HfPt [Pnma]
functional: r2SCAN
density: 16.64 g/cm³
energy above competing phases: 20 meV/atom
cohesive energy: 7.22 eV/atom
states at Fermi level: 0.60 per eV per atom